Computed values

interstitial H in amorphous In-Ga-Zn oxide (In:Ga:Zn = 1:3:2) (charge -1, with H bonded to Zn at 1.83 Å, In at 1.97 Å, and 2.42 Å from the nearest O) was studied in DFT (r2SCAN) (remark: a learned potential made the glass; this method's wavenumbers just missed their lab check), where its frequency of the highest harmonic H mode equals 1179 cm-1 and its H Bader charge equals -0.45 e. Within DD-PBE0, a peroxide defect (q = +2) formed by hole self-trapping in amorphous In-Zn oxide with In:Zn = 2:1 (in a few-Å radius around an O site at the VB edge, original nearest neighbors Zn 1.88 Å, Zn 1.90 Å, In 2.05 Å) (remark: a learned potential made the glass; not checked against measurements, and a related check on crystals missed; a single hole may be bound too weakly; one site in one model; includes a lasting rearrangement of the glass; a lower form of another sort isn't counted) is found to have an effective U of the defect of -1.04 eV. Within TASK, oxygen vacancy near the a-Al2O3/a-InGaZn4O7 interface (at a depth of 1.4 Å in amorphous InGaZn4O7 from interface 2, with 2 In and 2 Zn nearest neighbors) (remark: one site in one model; the glass itself may hold the carrier; not converged with the cell's size; a lower structure may be missing; the same calculation in HSE06 missed its lab check) is found to have a thermodynamic charge-state transition energy (+2/0) measured from the valence band top of amorphous InGaZn4O7 of 1.30 eV. rhombohedral Ge1 Rh3 Y2 in R-3m was studied in DFT (r2SCAN) (remark: not checked against measurements), where its spin-summed Fermi surface area equals 22.6 Å⁻², its average Fermi velocity equals 5.25 ×10⁵ m/s and its density of states at the Fermi level equals 0.526 states/(eV atom). hydrogen at an interstitial site near the junction of monoclinic-phase HfO2(001) and amorphous SiO2 (amorphous SiO2 layer, 0.5 Å away from interface 1, bonded to 1 oxygen when the charge is +1 and to 2 hafnium when it is -1) was studied in TASK (remark: one site in one model; shallow levels aren't counted; its depth differs with its charge), where its most stable charge state for EF at the valence band maximum of monoclinic HfO2 equals 1 e and its stable charge state at EF = E_CBM of monoclinic HfO2 equals -1 e. Within r²SCAN-D4//ωB97X-D3(BJ), the reaction SiCl3(NH2)(g) + e⁻ → SiCl2(NH2)⁺(g) + Cl(g) + 2e⁻ (remark: not checked against measurements) is found to have a thermochemical reaction threshold ΔE(0 K) of 11.72 eV. Within r²SCAN ΔSCF on r²SCAN+rVV10 geometries, a surface N atom (bonded to H and Si, and to W of the adsorbate; accepting an H bond from N, donating an H bond to N; level with the adsorbate-free surface's top heavy atom) beside the adsorbed product of the step N-H* + W(NtBu)2(NMe2)2 → N-W(NtBu)2(NMe2)* + HNMe2 on (0001)-oriented β-Si3N4 with surface concentrations of 6.0 × 10¹⁴ NH2/cm² and 6.0 × 10¹⁴ NH/cm² (areal coverage of 0.67 per square nanometer) (remark: its lab check passed, but had no case like this; the product may have lower forms) is found to have an EB(N 1s) (adsorbate-free surface E_vac = 0, calibrated to one experimental line) of 400.90 eV, a nitrogen 1s core-electron binding energy shift (ΔCEBE) from the same level in the substrate of 0.49 eV, an initial-state part of BE(N 1s) − BE(substrate N 1s) of 0.64 eV and a final-state component of the N 1s CLS (referenced to the substrate line) of -0.15 eV. Within DFT-PBEsol, a random distribution of P on the Si sublattice of tetragonal Mo1 Si2 in I4/mmm (3.2 defects per 100 lattice sites, i.e. 5% of the Si sublattice) is found to have an atomic RMSD from ideal lattice sites of 0.02 Å and a largest principal strain against the perfect crystal at equal volume (in any cell, uncertain by up to 2 points) of 0.1 %. the reaction Ta(HN(CH3)2)(N(CH3)2)3(NH)* → Ta(N(CH3)2)3(NH)* + HN(CH3)2* on N-terminated ε-TaN(10-11) was studied in harmonic transition-state theory on rev-vdW-DF2 (remark: this method missed its lab check on barriers), where its log10 k_fwd (s⁻¹) at 200 °C equals 9.4, its log10 k_fwd (s⁻¹) at 300 °C equals 10.0, its log10 k_fwd (s⁻¹) at 400 °C equals 10.5 and its log10 of the reverse rate constant in s⁻¹ at 300 °C, per site at unit coverages equals -11.0. Within harmonic transition-state theory on rev-vdW-DF2, the reaction CHCHCHCHC* → CHCCHCHC* + H* on Ni(111) (remark: this method missed its lab check on barriers) is found to have a log10 k_fwd (s⁻¹) at 200 °C of 6.7, a log10 k_fwd (s⁻¹) at 300 °C of 7.9, a log10 k_fwd (s⁻¹) at 400 °C of 8.8 and a log10 of the reverse rate constant in s⁻¹ at 300 °C, per site at unit coverages of 4.3. Within r²SCAN ΔSCF on r²SCAN+rVV10 geometries, a C atom (in C10H14CuO4; bonded to O and 2 C, and to 2 Mo of the surface) of the adsorbed product of the step Cu(acac)2 → Cu(acac)* + acac* on clean Mo(110) (areal coverage of 0.89 per square nanometer) (remark: its lab check passed, but had no case like this; the product may have lower forms) is found to have a C 1s core-level binding energy relative to EF (calibrated against one experimental peak) of 285.51 eV. tetragonal ZrO2 in P42/nmc with Y at 6.25% of the cation sites, compensating O vacancies at 1.56% and non-compensating O vacancies at 3.12% of the O sites (cell and ions relaxed to zero stress, single Zr30Y2O61 SQS cell) was studied in DFT-PBEsol (remark: the same calculation in r2SCAN+rVV10 missed its lab check), where its direction-averaged clamped-strain static permittivity equals 42.5, its minimum principal value of the static relative permittivity tensor at fixed strain equals 23.9, its intermediate principal static dielectric constant at constant strain equals 46.5 and its greatest principal value of the static relative permittivity tensor at zero strain change equals 57.3.